Q: What does MS0 give for Mg6Pb2SSe7 (space group No. 8)?
A: The electron effective mass is 0.31 m_e.

Task: estimate the r2SCAN result for BaCa2NP (space group No. 123) (at 6 GPa).
Answer: average volume per atom 22.6 Å3/atom